Simulation summary

Crystal	Space group	Theory	Total magnetic moment per atom [μ_B/atom]
TlLuSe2 (thallium lutetium selenide)	P-3m1, #164	r²SCAN+rVV10	0.00
LiSnTeI	P3m1	r²SCAN+rVV10	0.00